Formula  Case  Method  Shortest C-Au distance from the solute [Å]  Bader charge of the C solute [e]  Voronoi volume of the C solute [Å³]
carbon impurity at the CSL Σ5 (310)[001] symmetric tilt boundary in fcc gold  most stable site, one solute atom per 0.54 nm²  DFT-r2SCAN  2.03  -0.34  13.3